Simulation summary

Er₂HfS₅ in Pnma, native Hf interstitial by r²SCAN with HSE06 band edges (remark: further charges may be stable) → unpaired electron count at charge +4 0.00, unpaired electron count at charge +3 1, unpaired electron count at charge +1 1
Sr3Al2As4 in C2/c, Si on Al's site by r²SCAN+rVV10 with HSE06 band edges → unpaired electron count at charge +1 0.00, unpaired electron count at charge 0 1, unpaired electron count at charge -1 0.00
La₂Pd₂O₅ in P4₂/m, F replacing O, 2e (0, 0, 0.25) by r²SCAN with HSE06 band edges (remark: further charges may be stable) → unpaired electron count at charge +1 0.00, unpaired electron count at charge 0 1
CdGa₄As₄Se in R3m, vacant Se site by r²SCAN with HSE06 band edges → unpaired electron count at charge 0 0.00, unpaired electron count at charge -1 1